We ran r²SCAN on ZrW2Fe9 (R-3m) and found that its distance between nearest iron atoms is 2.38 Å, its distance between the nearest tungsten and iron atoms is 2.73 Å and its distance between the nearest zirconium and iron atoms is 2.78 Å.